| Formula | System | Theory | Remark | Result |
|---|---|---|---|---|
| amorphous In-Zn oxide (In:Zn = 1:2) | O atom (bonded to 2 In and 2 Zn; 3.49 Å from the defect) at interstitial H (charge -1; as H on metal; nearest metals Zn at 1.7 Å, Zn at 1.8 Å, In at 2.9 Å, Zn at 3.0 Å and Zn at 3.2 Å) | LAK on r2SCAN geometries | such values missed their lab check; a learned potential made the glass; usually not the lowest form at this charge | ¹⁷O NMR quadrupolar coupling parameter C_Q -1.22 MHz |
| Ga-Zn-O in the amorphous phase (Ga:Zn at. ratio 2:1) | O atom (bonded to 3 Ga; 3.72 Å from the defect) at interstitial H (charge -1; as a hydroxyl; nearest metals Ga at 2.5 Å, Zn at 2.5 Å, Ga at 2.5 Å, Ga at 2.7 Å and Ga at 2.8 Å) | LAK on r2SCAN geometries | such values missed their lab check; a learned potential made the glass; metals trap two of the electrons | ¹⁷O NMR quadrupolar coupling parameter C_Q 5.73 MHz |
| amorphous phase of In-Ga-Zn-O with 2:1:1 cation stoichiometry | O atom (bonded to 1 In and 2 Ga; 2.88 Å from the defect) at an O vacancy holding one H (charge -1; as H on metal; the missing O was bonded to 1 In, 1 Ga and 1 Zn; nearest metals Ga at 1.5 Å, In at 1.8 Å, Zn at 2.1 Å, In at 3.6 Å and In at 3.6 Å) | LAK on r2SCAN geometries | such values missed their lab check; a learned potential made the glass; it may ionize in a larger cell; metals trap two of the electrons, and in HSE06 such forms are almost never as stable as charge +1 | ¹⁷O NMR quadrupolar coupling parameter C_Q 4.75 MHz |
| amorphous In-Ga-Zn oxide (In:Ga:Zn = 2:1:3) | O atom (bonded to 1 In, 1 Ga and 2 Zn; to 2 In, 1 Ga and 2 Zn without the defect; 3.48 Å from the defect) at interstitial H (charge -1; as H on metal; nearest metals Zn at 1.9 Å, In at 1.9 Å, Zn at 2.1 Å, Zn at 2.2 Å and In at 3.4 Å) | r2SCAN | such values missed their lab check; a learned potential made the glass; usually not the lowest form at this charge; includes a lasting rearrangement of the glass; the sign means little, as η is near 1 | ¹⁷O NMR quadrupolar coupling parameter C_Q -1.59 MHz; EFG asymmetry parameter η 0.94 |
| In2O3 with an amorphous structure | O atom (of a hydroxyl; neighbours In at 2.16 Å (which has 6 O), In at 2.19 Å (5 O), In at 2.63 Å (6 O); H at 0.978 Å; 0.98 Å from the defect) at two interstitial H from a split H2 (charge 0; as one H on metal and a hydroxyl; the metals nearest to either H are In at 1.9 Å, In at 2.1 Å, In at 2.6 Å, In at 2.6 Å and In at 3.1 Å) | HSE06 on r2SCAN geometries | such values missed their lab check; a learned potential made the glass; includes a lasting rearrangement of the glass; the sign means little, as η is near 1 | ¹⁷O NMR quadrupolar coupling parameter C_Q -5.24 MHz; EFG asymmetry parameter η 0.98 |
| Ga-Zn-O in the amorphous phase (Ga:Zn at. ratio 1:5) | O atom (bonded to 1 Ga and 3 Zn; 2.64 Å from the defect) at an O vacancy (charge +2; the missing O was bonded to 4 Zn; nearest metals Zn at 2.1 Å, Zn at 2.4 Å, Zn at 2.5 Å, Zn at 2.5 Å and Zn at 3.0 Å) | LAK on r2SCAN geometries | such values missed their lab check; a learned potential made the glass | ¹⁷O NMR quadrupolar coupling parameter C_Q -0.56 MHz |
| amorphous In-Zn oxide (In:Zn = 2:1) | O atom (bonded to 4 In; 3.15 Å from the defect) at interstitial H (charge -1; as H on metal; nearest metals Zn at 1.8 Å, In at 1.9 Å, Zn at 2.3 Å, Zn at 2.9 Å and In at 3.5 Å) | LAK on r2SCAN geometries | such values missed their lab check; a learned potential made the glass; usually not the lowest form at this charge | ¹⁷O NMR quadrupolar coupling parameter C_Q 1.93 MHz |
| Ga-Zn-O in the amorphous phase (Ga:Zn at. ratio 5:1) | O atom (bonded to 2 Ga and 1 Zn at 1.83 to 2.06 Å), defect-free, quenched sample 6 | HSE06 on r2SCAN geometries | such values missed their lab check; a learned potential made the glass | ¹⁷O NMR quadrupolar coupling parameter C_Q -3.87 MHz |
| amorphous phase of In-Ga-Zn-O with 5:1:3 cation stoichiometry | O atom (bonded to 2 In and 1 Zn; to 2 In and 2 Zn without the defect; 2.90 Å from the defect) at an O vacancy holding one H (charge +1; as H on metal; the missing O was bonded to 1 In, 1 Ga and 1 Zn; nearest metals Ga at 1.7 Å, Zn at 1.8 Å, In at 2.3 Å, Zn at 3.4 Å and In at 3.5 Å) | HSE06 on r2SCAN geometries | such values missed their lab check; a learned potential made the glass | ¹⁷O NMR quadrupolar coupling parameter C_Q 5.23 MHz |
| a-InGaZnO4 (cooling rate 3 K/ps) | O atom (bonded to 1 In, 1 Ga and 1 Zn; 3.90 Å from the defect) at an O vacancy holding two H (charge +2; as one H on metal and a hydroxyl; the missing O was bonded to 2 In and 2 Zn; nearest metals In at 2.1 Å, In at 2.1 Å, Zn at 2.2 Å, Zn at 2.5 Å and Ga at 3.4 Å) | r2SCAN | such values missed their lab check; a learned potential made the glass | ¹⁷O NMR quadrupolar coupling parameter C_Q -2.97 MHz; EFG asymmetry parameter η 0.86 |
| In-Ga-O in the amorphous phase (In:Ga at. ratio 2:1) | O atom (bonded to 1 In and 2 Ga; to 2 In and 2 Ga without the defect; 2.74 Å from the defect) at interstitial H (charge -1; as H on metal; nearest metals Ga at 1.6 Å, In at 2.1 Å, In at 2.6 Å, In at 3.2 Å and In at 3.5 Å) | HSE06 on r2SCAN geometries | such values missed their lab check; a learned potential made the glass; usually not the lowest form at this charge; the sign means little, as η is near 1 | ¹⁷O NMR quadrupolar coupling parameter C_Q 4.30 MHz |
| amorphous phase of In-Ga-Zn-O with 2:3:1 cation stoichiometry | O atom (bonded to 2 In and 1 Ga at 1.81 to 2.10 Å), defect-free, quenched sample 3 | HSE06 on r2SCAN geometries | such values missed their lab check; a learned potential made the glass | ¹⁷O NMR quadrupolar coupling parameter C_Q 5.86 MHz |
| In-Zn-O in the amorphous phase (In:Zn at. ratio 1:3) | O atom (bonded to 1 In and 3 Zn; 3.88 Å from the defect) at interstitial H (charge -1; as a hydroxyl; nearest metals Zn at 2.4 Å, Zn at 2.4 Å, Zn at 2.7 Å, Zn at 2.8 Å and Zn at 2.9 Å) | HSE06 on r2SCAN geometries | such values missed their lab check; a learned potential made the glass; it may ionize in a larger cell; metals trap two of the electrons, and in HSE06 such forms are almost never as stable as charge +1; includes a lasting rearrangement of the glass | ¹⁷O NMR quadrupolar coupling parameter C_Q 1.62 MHz |
| amorphous phase of In-Ga-Zn-O with 4:1:1 cation stoichiometry | O atom (bonded to 3 In and 1 Ga at 1.88 to 2.57 Å), defect-free, quenched sample 5 | HSE06 on r2SCAN geometries | such values missed their lab check; a learned potential made the glass | ¹⁷O NMR quadrupolar coupling parameter C_Q -3.21 MHz |
| In-Ga-O in the amorphous phase (In:Ga at. ratio 1:2) | O atom (bonded to 2 In and 2 Ga; 2.89 Å from the defect) at an O vacancy (charge +2; the missing O was bonded to 1 In and 3 Ga; nearest metals Ga at 1.8 Å, Ga at 2.3 Å, In at 2.8 Å, Ga at 3.2 Å and Ga at 3.5 Å) | r2SCAN | such values missed their lab check; a learned potential made the glass | ¹⁷O NMR quadrupolar coupling parameter C_Q 3.19 MHz; EFG asymmetry parameter η 0.11 |
| amorphous In-Ga oxide (In:Ga = 1:5) | O atom (neighbours Ga at 1.84 Å (which has 4 O), Ga at 1.89 Å (4 O), Ga at 1.95 Å (5 O); 2.39 Å from the defect) at an O vacancy holding one H (charge +1; as H on metal; the missing O was bonded to 4 Ga; nearest metals Ga at 1.9 Å, Ga at 2.2 Å, Ga at 2.3 Å, Ga at 2.5 Å and Ga at 3.3 Å) | r2SCAN | such values missed their lab check; a learned potential made the glass | ¹⁷O NMR quadrupolar coupling parameter C_Q 6.53 MHz; EFG asymmetry parameter η 0.43 |
| In-Zn-O in the amorphous phase (In:Zn at. ratio 1:5) | O atom (bonded to 4 Zn; 2.92 Å from the defect) at interstitial H (charge -1; as a hydroxyl; nearest metals Zn at 2.4 Å, Zn at 2.4 Å, Zn at 2.7 Å, Zn at 2.7 Å and Zn at 3.0 Å) | LAK on r2SCAN geometries | such values missed their lab check; a learned potential made the glass; it may ionize in a larger cell; metals trap two of the electrons, and in HSE06 such forms are almost never as stable as charge +1; includes a lasting rearrangement of the glass | ¹⁷O NMR quadrupolar coupling parameter C_Q -2.29 MHz |
| amorphous phase of In-Ga-Zn-O with 1:3:2 cation stoichiometry | O atom (bonded to 1 In, 1 Ga and 1 Zn; 2.96 Å from the defect) at an O vacancy (charge 0; the missing O was bonded to 1 In and 2 Zn; nearest metals Zn at 1.8 Å, In at 1.8 Å, Zn at 1.8 Å, In at 3.4 Å and In at 3.4 Å) | LAK on r2SCAN geometries | such values missed their lab check; a learned potential made the glass | ¹⁷O NMR quadrupolar coupling parameter C_Q 4.29 MHz |
| amorphous phase of In-Ga-Zn-O with 1:3:6 cation stoichiometry | O atom (bonded to 2 In and 2 Zn; 2.72 Å from the defect) (the lower in coupling of 2 such) at an O vacancy holding two H (charge 0; as two H on metals; the missing O was bonded to 3 In and 1 Zn; nearest metals Zn at 2.3 Å, In at 2.3 Å, In at 2.4 Å, In at 2.5 Å and In at 3.0 Å) | HSE06 on r2SCAN geometries | such values missed their lab check; a learned potential made the glass | ¹⁷O NMR quadrupolar coupling parameter C_Q -1.95 MHz |
| In-Ga-O in the amorphous phase (In:Ga at. ratio 1:1) | O atom (bonded to 2 In and 1 Ga; to 1 In and 2 Ga without the defect; 2.14 Å from the defect) at an O vacancy (charge +2; the missing O was bonded to 3 In and 1 Ga; nearest metals In at 2.1 Å, Ga at 2.2 Å, In at 2.3 Å, In at 2.6 Å and Ga at 3.4 Å) | r2SCAN | such values missed their lab check; a learned potential made the glass; the sign means little, as η is near 1 | ¹⁷O NMR quadrupolar coupling parameter C_Q 6.08 MHz; EFG asymmetry parameter η 0.99 |
| In-Zn-O in the amorphous phase (In:Zn at. ratio 5:1) | O atom (bonded to 3 In and 1 Zn at 2.14 to 2.44 Å), defect-free, quenched sample 4 | HSE06 on r2SCAN geometries | such values missed their lab check; a learned potential made the glass | ¹⁷O NMR quadrupolar coupling parameter C_Q 3.83 MHz |
| amorphous phase of In-Ga-Zn-O with 1:1:2 cation stoichiometry | O atom (bonded to 2 In and 2 Zn at 1.90 to 2.34 Å), defect-free, quenched sample 7 | r2SCAN | such values missed their lab check; a learned potential made the glass | ¹⁷O NMR quadrupolar coupling parameter C_Q 2.54 MHz; EFG asymmetry parameter η 0.49 |
| amorphous phase of In-Ga-Zn-O with 10:1:1 cation stoichiometry | O atom (bonded to 3 In and 1 Zn; 3.10 Å from the defect) at an O vacancy with one H 2.7 Å away (charge -1; as H on metal; the missing O was bonded to 3 In; the metals nearest to the vacant site are Ga at 1.6 Å, In at 2.1 Å, In at 2.1 Å, In at 2.2 Å and In at 3.9 Å) | LAK on r2SCAN geometries | such values missed their lab check; a learned potential made the glass; it may ionize in a larger cell; metals trap two of the electrons, and in HSE06 such forms are almost never as stable as charge +1 | ¹⁷O NMR quadrupolar coupling parameter C_Q 2.15 MHz |
| Ga2O3 with an amorphous structure | O atom (bonded to 3 Ga; 2.79 Å from the defect) at an O vacancy (charge +2; the missing O was bonded to 3 Ga; nearest metals Ga at 1.8 Å, Ga at 2.5 Å, Ga at 2.5 Å, Ga at 2.5 Å and Ga at 3.1 Å) | HSE06 on r2SCAN geometries | such values missed their lab check; a learned potential made the glass; includes a lasting rearrangement of the glass | ¹⁷O NMR quadrupolar coupling parameter C_Q 5.66 MHz |
| Ga-Zn-O in the amorphous phase (Ga:Zn at. ratio 1:1) | O atom (bonded to 1 Ga and 2 Zn; 3.90 Å from the defect) at interstitial H (charge -1; as H on metal; nearest metals Ga at 1.6 Å, Zn at 2.1 Å, Ga at 2.9 Å, Zn at 3.0 Å and Zn at 3.3 Å) | r2SCAN | such values missed their lab check; a learned potential made the glass; usually not the lowest form at this charge | ¹⁷O NMR quadrupolar coupling parameter C_Q -4.09 MHz; EFG asymmetry parameter η 0.88 |
| amorphous phase of In-Ga-Zn-O with 2:1:2 cation stoichiometry | O atom (bonded to 1 In and 2 Zn at 1.92 to 2.05 Å), defect-free, quenched sample 7 | HSE06 on r2SCAN geometries | such values missed their lab check; a learned potential made the glass | ¹⁷O NMR quadrupolar coupling parameter C_Q 5.29 MHz |
| amorphous Ga-Zn oxide (Ga:Zn = 1:2) | O atom (bonded to 2 Ga and 1 Zn; 3.80 Å from the defect) at interstitial H (charge -1; as a hydroxyl; nearest metals Zn at 2.4 Å, Zn at 2.6 Å, Zn at 2.6 Å, Zn at 2.6 Å and Zn at 2.7 Å) | r2SCAN | such values missed their lab check; a learned potential made the glass; metals trap two of the electrons, and in HSE06 such forms are almost never as stable as charge +1; includes a lasting rearrangement of the glass | ¹⁷O NMR quadrupolar coupling parameter C_Q 4.69 MHz; EFG asymmetry parameter η 0.68 |
| amorphous phase of In-Ga-Zn-O with 3:2:1 cation stoichiometry | O atom (bonded to 1 In, 1 Ga and 1 Zn; 3.78 Å from the defect) at an O vacancy (charge 0; the missing O was bonded to 1 In, 1 Ga and 1 Zn; nearest metals Zn at 2.1 Å, In at 2.3 Å, Ga at 2.5 Å, Ga at 2.6 Å and Zn at 3.2 Å) | LAK on r2SCAN geometries | such values missed their lab check; a learned potential made the glass | ¹⁷O NMR quadrupolar coupling parameter C_Q 4.74 MHz |
| amorphous In-Zn oxide (In:Zn = 1:1) | O atom (bonded to 2 In and 2 Zn; 3.01 Å from the defect) at interstitial H (charge -1; as H on metal; nearest metals In at 1.8 Å, Zn at 2.6 Å, In at 3.1 Å, Zn at 3.1 Å and Zn at 3.1 Å) | r2SCAN | such values missed their lab check; a learned potential made the glass; usually not the lowest form at this charge | ¹⁷O NMR quadrupolar coupling parameter C_Q -2.17 MHz; EFG asymmetry parameter η 0.60 |
| amorphous In-Ga-Zn oxide (In:Ga:Zn = 1:4:1) | O atom (bonded to 3 Ga; to 3 Ga and 1 Zn without the defect; 2.41 Å from the defect) at interstitial H (charge +1; as a hydroxyl; nearest metals Ga at 2.4 Å, Ga at 2.4 Å, Zn at 2.4 Å, Ga at 2.8 Å and Zn at 3.1 Å) | HSE06 on r2SCAN geometries | such values missed their lab check; a learned potential made the glass | ¹⁷O NMR quadrupolar coupling parameter C_Q 4.17 MHz |
| amorphous In-Ga-Zn oxide (In:Ga:Zn = 1:2:1) | O atom (of a hydroxyl; neighbours Ga at 1.96 Å (which has 5 O), Ga at 2.22 Å (5 O), In at 2.29 Å (4 O); H at 0.972 Å; 0.97 Å from the defect) at interstitial H (charge -1; as a hydroxyl; nearest metals Ga at 2.5 Å, Ga at 2.5 Å, Ga at 2.8 Å, In at 2.8 Å and In at 3.0 Å) | HSE06 on r2SCAN geometries | such values missed their lab check; a learned potential made the glass; it may ionize in a larger cell; metals trap two of the electrons, and in HSE06 such forms are almost never as stable as charge +1; includes a lasting rearrangement of the glass | ¹⁷O NMR quadrupolar coupling parameter C_Q -5.88 MHz; EFG asymmetry parameter η 0.59 |
| amorphous In-Ga-Zn oxide (In:Ga:Zn = 3:1:1) | O atom (bonded to 4 In at 2.05 to 2.31 Å), defect-free, quenched sample 5 | r2SCAN | such values missed their lab check; a learned potential made the glass | ¹⁷O NMR quadrupolar coupling parameter C_Q 2.08 MHz; EFG asymmetry parameter η 0.65 |